We ran optB88-vdW on a Cl-on-O substitution in lithium niobite (LiNbO2) (on 1 of 16 sublattice sites) (remark: doubtful: it includes the strain energy of another functional's geometry) and found that its substitution energy is 5.38 eV. When Ba on a lattice site in fcc Sr (on 1 of 27 sublattice sites) is calculated with DFT-PBEsol (remark: doubtful), the substitution energy is -0.06 eV. When a Si-on-N substitution (site 1 of 2) in N4 O1 S1 Ti4 (Cm) (on 1 of 12 sublattice sites) is calculated with DFT-r2SCAN (remark: doubtful: it includes the strain energy of another functional's geometry), the substitution energy is 2.29 eV. When Ta substituting for Nb in Nb2MoN3 (P-6m2) (1 in 8) is calculated with DFT-PBEsol, the substitution energy is 0.08 eV. When Bi substituting for Te in MoSeTe (P-6m2) (1 in 8) is calculated with DFT-PBE (remark: doubtful: it includes the strain energy of another functional's geometry), the substitution energy is 1.20 eV. When a Fe-on-W substitution in Nb1 Se4 W1 (P-6m2) (on 1 of 4 sublattice sites) is calculated with MACE-MPA-0 (machine-learned potential) (remark: doubtful: it includes the strain energy of another functional's geometry), the substitution energy is 1.47 eV. When Sn substituting for Ga in GaAl3O6 (R3) (1 in 4) is calculated with DFT-PBE, the substitution energy is 3.36 eV. We ran optB88-vdW on a P-on-Te substitution in ordered WS1.5Te0.5 (Pmn21) (on 1 of 4 sublattice sites) (remark: doubtful: it includes the strain energy of another functional's geometry) and found that its substitution energy is 0.23 eV.